Calculated properties

## reaction (Cp)* → cyclo[CCHCHCHCH]* + H* on Ir(211) precovered with 5.5 O per nm², 1.09 nm² of surface per periodic cell
rev-vdW-DF2 results
remark: this method missed its lab check on clean surfaces' barriers
reaction barrier measured from the adsorbed reactant: 1.07 eV
reverse Ea relative to isolated adsorbed products: 0.90 eV
ETS(covered) − ETS(clean), both relative to the gas phase: 1.05 eV

## N₂O* dissociation to N₂* + O* on C₆H₆/Mo(110) with 1.7 C₆H₆ species/nm², 1.75 nm² of surface per periodic cell
RPBE//rev-vdW-DF2 results
remark: an adsorbed state may be short-lived; it may split as it lands
reaction barrier measured from the adsorbed reactant: 0.03 eV